MnFe2Co3Si6 in C2/m by DFT (PBEsol) -> average distance from Mn to its 8 nearest neighbors 2.377 Å, average distance from Fe to its 8 nearest neighbors 2.378 Å
W3Mo6MnCr2 in Imm2 by DFT (r2SCAN) -> average distance from Mn to its 8 nearest neighbors 2.672 Å